1. W (110), bare, reaction [C6H5N]H* + SiH3(NSi2H6) → [C6H5N]SiH3* + disilazane at a full inhibitor layer of aniline (bound by aniline → C6H6N* + ½ H2; 2.7 per nm²), surface cell area 1.48 nm²: rev-vdW-DF2//r²SCAN+rVV10 (remark: not checked against measurements; from a constrained structure, not a true saddle) ΔE‡ relative to the separated reactants -0.21 eV, energy barrier with respect to the adsorbed state 0.40 eV